{"compound": "GaRh6Sc5(001) surface", "space_group": "Immm, orthorhombic", "system": "film thickness 6.7 Å", "method": "PBEsol", "work function φ [eV]": 4.23}
{"compound": "AuY2Si2(100) surface", "space_group": "P4/mbm, tetragonal", "system": "film thickness 13.6 Å", "method": "r2SCAN+rVV10", "work function φ [eV]": 3.08}
{"compound": "Co2TlSe2", "space_group": "I4/mmm", "system": "(101) surface, 3.6 Å film", "method": "HSE06", "remark": "doubtful", "work function φ [eV]": 4.89}
{"compound": "NiRhNb(010) surface", "space_group": "Amm2, orthorhombic", "system": "film thickness 7.2 Å", "method": "mBEEF", "work function φ [eV]": 4.25}
{"compound": "Sn2Al3PtCa3(10-10) surface", "space_group": "P-62m, hexagonal", "system": "film thickness 18.8 Å", "method": "r2SCAN", "work function φ [eV]": 3.33}
{"compound": "Nb2CSTe", "space_group": "P3m1", "system": "sheet, 2 layers", "method": "LDA", "remark": "doubtful", "work function φ [eV]": 6.02}
{"compound": "CoNbTe2", "space_group": "Cmce, orthorhombic", "system": "nanosheet, 1L", "method": "HISS", "work function φ [eV]": 4.91}
{"compound": "Ga4CoRu2Sc(11-20) surface", "space_group": "R-3m, rhombohedral", "system": "film thickness 8.5 Å", "method": "r2SCAN+rVV10", "work function φ [eV]": 4.56}